Simulation summary

We ran band alignment (HSE06, as a correction to r2SCAN+rVV10) on the (01-12) surface of AlVO3 (space group R-3) and found that its HSE06 min(CBO, VBO) vs. CdTe is -0.24 eV, its HSE06 hole injection barrier from CdTe at the lowest-energy surface is -0.24 eV and its electron injection barrier from CdTe at the most stable face (HSE06) is 1.05 eV.
When the AsMgPSi (110) surface (space group I2_12_12_1, orthorhombic) is calculated with band alignment (HSE06, as a correction to r2SCAN+rVV10), the HSE06 min(CBO, VBO) vs. CdTe is -0.05 eV, the HSE06 hole injection barrier from CdTe at the lowest-energy surface is -0.05 eV and the electron injection barrier from CdTe at the most stable face (HSE06) is 0.33 eV.
When the (100) surface of TbFeO3 (space group Pnma) is calculated with band alignment (HSE06, as a correction to r2SCAN+U+rVV10) (remark: about 0.5 eV less on a face of like energy), the HSE06 min(CBO, VBO) vs. CdTe is 0.93 eV.
When the (110) surface of CdSiAsP (space group I212121) is calculated with band alignment (HSE06, as a correction to r2SCAN+rVV10), the HSE06 min(CBO, VBO) vs. CdTe is -0.18 eV, the HSE06 hole injection barrier from CdTe at the lowest-energy surface is -0.18 eV and the electron injection barrier from CdTe at the most stable face (HSE06) is 0.44 eV.
We ran band alignment (HSE06, as a correction to r2SCAN+rVV10) on the sodium aluminum molybdate (001) surface (space group C2/c, monoclinic) and found that its HSE06 min(CBO, VBO) vs. CdTe is 1.62 eV, its HSE06 hole injection barrier from CdTe at the lowest-energy surface is 2.13 eV and its electron injection barrier from CdTe at the most stable face (HSE06) is 1.62 eV.
We ran band alignment (HSE06, as a correction to r2SCAN+rVV10) on the (101) surface of Cs4TlBr6 (space group P4/mnc) (remark: the crystal distorts in a learned potential) and found that its HSE06 min(CBO, VBO) vs. CdTe is -0.91 eV, its HSE06 hole injection barrier from CdTe at the lowest-energy surface is -0.91 eV and its electron injection barrier from CdTe at the most stable face (HSE06) is -0.12 eV.
When the ordered In2Se0.5S2.5 (111) surface (space group Pmmn, orthorhombic) is calculated with band alignment (HSE06, as a correction to r2SCAN+rVV10) (remark: about 0.6 eV less on a face of like energy; a learned potential puts a cut that couldn't be used 0.05 J/m² lower; the crystal distorts in a learned potential), the HSE06 min(CBO, VBO) vs. CdTe is -1.20 eV and the electron injection barrier from CdTe at the most stable face (HSE06) is -1.20 eV.